Calculated properties

amorphous InGaZnO4 of low density (5.24 g/cm³) by r2SCAN (remark: a learned potential made the glass; this method's gaps are too narrow, to judge by measurements; larger cells give narrower gaps) → calculated band gap counting localized tail states as band states 1.39 eV